Computed values

We ran HSE06 hybrid DFT on the scandium indium nitride Sc2InN3 (No. 139) (under uniaxial strain of -2.25% in the [001] direction) and found that its calculated Eg (direct) is 1.675 eV.